Calculated properties

Q: What does r2SCAN with semicore states give for an In atom (bonded to 5 O at 2.06 to 2.33 Å) in amorphous InGaZnO4 of low density (5.24 g/cm³) (defect-free, quenched sample 5) (remark: such values missed their lab check, which had only other elements; a learned potential made the glass; the sign means little, as η is near 1)?
A: The nuclear quadrupole interaction constant C_Q(¹¹⁵In) is 268 MHz.